Calculated properties

formula & space group & system & functional & remark & result \\
\hline
single interstitial Rh atom in a-Zr$_{2}$Al$_{2}$O$_{7}$ & - & charge 0, mean over cells' lowest sites & r²SCAN & a learned potential made the glass & net Bader charge of Rh 0.22 e; total magnetisation 1 μB \\
extra Rh atom in amorphous SiO$_{2}$ with one OH group per six Si & - & charge +3, mean over cells' lowest sites & r²SCAN & the glass is a bond-switching model & net Bader charge of Rh 1.48 e; total magnetisation 1.3 μB \\
TiSi & Pnma & substitutional Rh on the Si site & r²SCAN & - & Rh Bader charge -1.80 e; local magnetic moment on Rh 0 μB; relaxation volume ΔV$_{rel}$ 5.3 Å^3; shortest rhodium-silicon distance 2.38 Å; shortest rhodium-titanium distance 2.55 Å \\
NiSi & Pnma & Rh$_{\mathrm{i}}$ migration, axes b < a < c & r²SCAN & - & Bader charge on Rh at the saddle point -1.27 e; Rh magnetic moment at the saddle point 0 μB; relaxation volume at the saddle point 21.4 Å^3; minimum Rh-Si distance at the transition state 2.16 Å; minimum Rh-Ni distance at the transition state 2.56 Å \\
TiSi$_{2}$ & Cmcm & Rh diffusing by the vacancy mechanism, on Ti's site, paired with a vacancy of Ti, axes a < c < b & r²SCAN & - & Bader charge on Rh in the most stable configuration -1.02 e; local magnetic moment on Rh in the most stable configuration 0 μB; relaxation volume in the lowest-energy state -3.1 Å^3; minimum Rh-Si distance in the ground state 2.38 Å \\
Cu & Fm$\bar{3}$m & Rh diffusing by the vacancy mechanism, on Cu's site, paired with a vacancy of Cu & r²SCAN & - & Bader charge on Rh at the saddle point -0.27 e; Rh magnetic moment at the saddle point 0 μB; relaxation volume at the saddle point 0.0 Å^3; minimum Rh-Cu distance at the transition state 2.41 Å \\
Ru & P6$_{3}$/mmc & Rh diffusing by the vacancy mechanism, on Ru's site, paired with a vacancy of Ru & r²SCAN & - & Bader charge on Rh at the saddle point -0.23 e; Rh magnetic moment at the saddle point 0 μB; relaxation volume at the saddle point -1.2 Å^3; minimum Rh-Ru distance at the transition state 2.64 Å \\
an extra Rh atom in amorphous Al2SiO5 & - & charge 0, mean over cells' lowest sites & r²SCAN & a learned potential made the glass & net Bader charge of Rh -0.06 e; total magnetisation 1 μB \\
single interstitial Rh atom in a-Si$_{4}$O$_{5}$N$_{2}$ & - & charge +3, mean over cells' lowest sites & r²SCAN & a learned potential made the glass & net Bader charge of Rh 1.08 e; total magnetisation 1 μB \\
bare Rh(111) & - & surface Rh atom (bonded to 9 Rh, and to Zn of the adsorbate; level with the adsorbate-free surface's top heavy atom; one of 3 alike) beside the adsorbed product of the step ZnEt* → Zn* + Et* (earlier: ZnEt2 dissociates at its bond to Et), coverage 1.01 per nm² & r²SCAN on r²SCAN+rVV10 geometries & the product may have lower forms & ground-state Bader charge of Rh -0.13 e; QTAIM charge of Rh in the presence of the core hole, including the hole's charge -0.23 e \\
Ti$_{2}$AlN & P6$_{3}$/mmc & substitutional Rh on the Al site & r²SCAN & - & Rh Bader charge -2.21 e; local magnetic moment on Rh 0 μB; relaxation volume ΔV$_{rel}$ -0.9 Å^3; shortest rhodium-titanium distance 2.83 Å; shortest rhodium-aluminum distance 2.87 Å \\